HSE06 on r²SCAN geometries predicts that a Zn atom (bonded to 4 O at 1.91 to 2.05 Å) in low-density non-crystalline InGaZnO4 (mass density 5.53 g/cm³) (defect-free, melt-quenched sample 1) (remark: such values missed their lab check; a learned potential made the glass) has a quadrupole coupling C_Q of ⁶⁷Zn of 17.7 MHz.